compound & symmetry & functional & volume [Å³ per atom] \\
\hline
monoclinic Y3GeS2 & C2/c, No. 15 & MACE-MPA-0 (machine-learned potential) & 22.7 \\
triclinic Ag2HgSiSeTe3 & P1, No. 1 & MACE-MPA-0 (machine-learned potential) & 31.8 \\
Mg3S2Se & Imm2 & TM & 23.5 \\
TiBiO3 & R-3c & DFT-PBEsol & 11.9 \\